Simulation summary

Crystal; Symmetry; Theory; Remark; E_form [eV per atom]
YAuO2; R-3m; PBEsol; -; -2.28
Hf3RuGa2; P4/mmm; LDA; -; -0.49
ScHfNbO6; P-31c; WC; doubtful: it includes the strain energy of another functional's geometry; -3.19
BaCa3Se4; Cmmm; r2SCAN+rVV10; -; -2.30
ZnPt2Si2; C2/m; r2SCAN+SOC; -; -0.52
CuTe2S; Cm; r2SCAN+SOC; -; -0.01
Rb2I2BrCl3; R3m; PET-MAD-S 1.6 (machine-learned potential); -; -1.29
MoNiCu2; P4mm; MS-B86bl; doubtful: it includes the strain energy of another functional's geometry; 0.07
Pb4ZnS3Se2; I4mm; HSE06; -; -0.54
MoWO6; Pma2; HSE06; -; -2.00
HgZn3TeSe3; Pm; r2SCAN; -; -0.62
antiperovskite Mn3PtN; Pm-3m; r2SCAN+rVV10; not the ground state; -0.65
Pd5InSb; P4/mmm; PBEsol; -; -0.48
CdHg3ZnS5; R3m; BEEF-vdW; -; -0.32
Ti2ZrC; C2/m; MS-B86bl; -; -0.47
NbFe4Au; F-43m; HSE06; -; -0.02